Calculated properties

crystal  space group  theory  electron effective mass [m0]
BaSc2HfO6  R32  GGA-PBE  0.50